{"compound": "beta-trisilicon tetranitride", "system": "Si-vacancy pair (SiN–VN), charge +2, on the N site with 3 Si at 1.73 to 1.74 Å and the N site with 3 Si at 1.73 Å, atom: Si with 4 N at 1.68 to 1.94 Å, 2.6 Å from the defect", "method": "PBEsol ΔSCF on r2SCAN geometries", "remark": "such values missed their lab check; the frozen core may make Si's shifts 10 to 20% too large", "core-level Si 2p binding-energy shift (relative to the perfect crystal) [eV]": 1.27}
{"compound": "SiO₂ film on the Si(001) substrate in model 2", "system": "Si atom (bonded to 3 O at 1.60 to 1.77 Å and 1 Si at 2.35 Å; 2.5 Å from the defect's centre; 0.6 Å into the amorphous SiO2 from the interface) at a Si dangling bond (backed by three O) (charge +1; 1.5 Å into the amorphous SiO2 from the interface) in a stack", "method": "HSE06 ΔSCF", "remark": "atoms' shifts narrowly missed their lab check; one small model of the interface; the frozen core made Si's shifts 12% too large in test molecules; includes this model's interface dipole", "core-level Si 2p binding-energy shift (relative to the mean line inside the Si without the defect) [eV]": 3.81}
{"compound": "4H-SiC/SiO₂ heterostructure formed on the polar faces", "system": "Si atom (bonded to 4 C at 1.81 to 1.92 Å; bonded to the added C; 3.0 Å into the 4H-SiC from the interface at the Si face (0001) of 4H-SiC) at interstitial C (charge -1; spin moment 1 μB; 3.1 Å into the 4H-SiC from the interface at the Si face (0001) of 4H-SiC) in a stack", "method": "HSE06 ΔSCF", "remark": "atoms' shifts narrowly missed their lab check; one small model of the interface; the mean of any spin-split line; the frozen core made Si's shifts 12% too large in test molecules", "core-level Si 2p binding-energy shift (relative to the mean line inside the 4H-SiC without the defect) [eV]": -0.56}
{"compound": "diamond cubic elemental silicon", "space_group": "Fd-3m", "system": "Ge-Te pair (GeSi–TeSi), charge +2, atom: Si with 3 Si at 2.34 to 2.35 Å and 1 Te at 2.62 Å, 2.6 Å from the defect", "method": "PBEsol ΔSCF on r2SCAN geometries", "remark": "such values missed their lab check; one k-point can split like atoms by about 0.3 eV; the frozen core may make Si's shifts 10 to 20% too large; less sure, as charge may have moved towards the hole", "core-level Si 2p binding-energy shift (relative to the perfect crystal) [eV]": 1.16}
{"compound": "low quartz (silicon(IV) oxide)", "system": "Hg on the Si site (HgSi), charge -2, atom: Si with 4 O at 1.56 to 1.65 Å, 3.4 Å from the defect", "method": "HSE06 ΔSCF on r2SCAN geometries", "remark": "such values missed their lab check; the frozen core may make Si's shifts 10 to 20% too large", "core-level Si 2p binding-energy shift (relative to the perfect crystal) [eV]": -2.82}
{"compound": "Si₄O₅N₂ on (001) silicon", "system": "Si atom (bonded to 4 Si at 2.35 to 2.44 Å; 3.8 Å from the defect's centre; 3.2 Å into the Si from the interface) at a Si vacancy (charge 0; 0.6 Å into the Si from the interface) in a stack", "method": "PBEsol ΔSCF on HSE06 geometries", "remark": "atoms' shifts narrowly missed their lab check; one small model of the interface; atoms move off their sites; the frozen core made Si's shifts 12% too large in test molecules", "core-level Si 2p binding-energy shift (relative to the same atom without the defect) [eV]": -0.04, "initial-state part of the Si 2p shift (relative to the same atom without the defect) [eV]": 0.03, "final-state (screening) part of the Si 2p shift (relative to the same atom without the defect) [eV]": -0.07}
{"compound": "HfO2/SiO2 on Si0.75Ge0.25(001) strained to Si", "system": "Si atom (bonded to 1 H at 1.49 Å, 2 Si at 2.36 to 2.44 Å and 1 Ge at 2.41 Å; 0.5 Å into the Si0.75Ge0.25 from the Si0.75Ge0.25/SiO2 interface at the channel's upper face) in a stack", "method": "PBEsol ΔSCF on HSE06 geometries", "remark": "atoms' shifts narrowly missed their lab check; one small model of the interface; the alloy is an ordered stand-in; the frozen core made Si's shifts 12% too large in test molecules", "core-level Si 2p binding-energy shift (relative to the mean line inside the Si0.75Ge0.25) [eV]": 0.17, "initial-state part of the Si 2p shift (relative to the mean line inside the Si0.75Ge0.25) [eV]": -0.01, "final-state (screening) part of the Si 2p shift (relative to the mean line inside the Si0.75Ge0.25) [eV]": 0.18}
{"compound": "4H-carborundum", "system": "Al-O pair (Al_Si–Oᵢ), 4H polytype, charge -1, on the Si site with 4 C at 1.88 to 1.89 Å, atom: Si with 1 O at 1.60 Å and 3 C at 1.83 to 1.84 Å, 1.6 Å from the defect", "method": "r2SCAN ΔSCF", "remark": "such values missed their lab check; the frozen core may make Si's shifts 10 to 20% too large", "core-level Si 2p binding-energy shift (relative to the same site in the perfect crystal) [eV]": -0.35, "core-level Si 2p binding-energy shift (relative to the mean over Si's sites in the perfect crystal) [eV]": -0.33, "initial-state part of the Si 2p shift (relative to the same site in the perfect crystal) [eV]": -0.51, "final-state (screening) part of the Si 2p shift (relative to the same site in the perfect crystal) [eV]": 0.16}
{"compound": "Si3N4 on the polar faces of GaN", "system": "Si atom (bonded to 1 H at 1.47 Å and 3 N at 1.69 to 1.74 Å; 5.1 Å into the amorphous Si3N4 from the interface at the N face (000-1) of GaN) in a stack", "method": "r2SCAN ΔSCF on HSE06 geometries", "remark": "atoms' shifts narrowly missed their lab check; one small model of the interface; the frozen core made Si's shifts 12% too large in test molecules", "core-level Si 2p binding-energy shift (relative to the mean line inside the amorphous Si3N4) [eV]": -0.69}
{"compound": "SiO₂ on strained Si₀.₇₅Ge₀.₂₅(001) lattice-matched in plane to Si", "system": "Si atom (bonded to 3 O at 1.63 to 1.65 Å and 1 Si at 2.41 Å; 1.5 Å from the defect's centre; 1.3 Å into the amorphous SiO2 from the interface) at an O vacancy (charge 0; 2.7 Å into the amorphous SiO2 from the interface) in a stack", "method": "r2SCAN ΔSCF on HSE06 geometries", "remark": "atoms' shifts narrowly missed their lab check; one small model of the interface; the alloy is an ordered stand-in; the frozen core made Si's shifts 12% too large in test molecules", "core-level Si 2p binding-energy shift (relative to the same atom without the defect) [eV]": -0.68}
{"compound": "HfO2/SiO2 on Si(110)", "system": "Si atom (bonded to 3 O at 1.61 to 1.67 Å and 1 Si at 2.31 Å; 1.3 Å from the defect's centre; 1.4 Å into the amorphous SiO2 from the SiO2/HfO2 interface nearest the channel's upper face) at an O vacancy (charge 0; 2.5 Å into the amorphous SiO2 from the Si/SiO2 interface at the channel's upper face) in a stack", "method": "r2SCAN ΔSCF on HSE06 geometries", "remark": "atoms' shifts narrowly missed their lab check; one small model of the interface; the frozen core made Si's shifts 12% too large in test molecules", "core-level Si 2p binding-energy shift (relative to the same atom without the defect) [eV]": -0.70}
{"compound": "zinc-blende Si₀.₅Ge₀.₅", "system": "P-H pair (P_Ge–Hᵢ), an ordered alloy, charge 0, atom: Si with 1 H at 1.53 Å, 3 Ge at 2.37 Å and 1 P at 3.05 Å, 1.5 Å from the defect", "method": "HSE06 ΔSCF on r2SCAN geometries", "remark": "such values missed their lab check; one k-point can split like atoms by about 0.3 eV; the frozen core may make Si's shifts 10 to 20% too large; it gave Si-H's shift the wrong sign", "core-level Si 2p binding-energy shift (relative to the perfect crystal) [eV]": -0.20}
{"compound": "HfO2/SiO2 on Si0.5Ge0.5(001) strained to Si", "system": "Si atom (bonded to 4 O at 1.60 to 1.63 Å; 2.5 Å into the amorphous SiO2 from the SiO2/HfO2 interface nearest the channel's upper face) in a stack", "method": "HSE06 ΔSCF", "remark": "atoms' shifts narrowly missed their lab check; one small model of the interface; the alloy is an ordered stand-in; the frozen core made Si's shifts 12% too large in test molecules; includes this model's interface dipole", "core-level Si 2p binding-energy shift (relative to the mean line inside the Si0.5Ge0.5) [eV]": 3.55}
{"compound": "SiO₂ film on Si₃N₄", "system": "Si atom (bonded to 4 N at 1.72 to 1.79 Å; 1.4 Å into the amorphous Si3N4 from the interface) in a stack", "method": "PBEsol ΔSCF on HSE06 geometries", "remark": "atoms' shifts narrowly missed their lab check; one small model of the interface; the frozen core made Si's shifts 12% too large in test molecules", "core-level Si 2p binding-energy shift (relative to the mean line inside the amorphous Si3N4) [eV]": 0.51, "initial-state part of the Si 2p shift (relative to the mean line inside the amorphous Si3N4) [eV]": 0.41, "final-state (screening) part of the Si 2p shift (relative to the mean line inside the amorphous Si3N4) [eV]": 0.10}